Simulation summary

[r2SCAN+rVV10] Ti2O3(C2O4) in P-1, #2: energy of formation = -2.31 eV/atom